DFT results

At the SevenNet-l3i5 (machine-learned potential) level, Sc3RbCu2O6 (C2/m, monoclinic) (remark: doubtful: the cell and its end members may not have kept one structure) shows a mixing energy relative to ScCuO2 and ScRbO2 in the R-3m structure of 116.3 meV per atom.